Simulation summary

Formula, Symmetry, Method, Remark, ZnO2–ZnSe2 mixing energy (Fm-3m endmembers as reference) [meV per atom]
Zn2Se3O, "Pn-3m, No. 224", revTPSS, doubtful: it includes the strain energy of another functional's geometry, 108.6